formula, symmetry, functional, remark, mixing energy relative to BN and AlN in the P-6m2 structure [meV per atom]
Al5BN6, P-62m, rVV10, doubtful: the cell and its end members may not have kept one structure, 114.3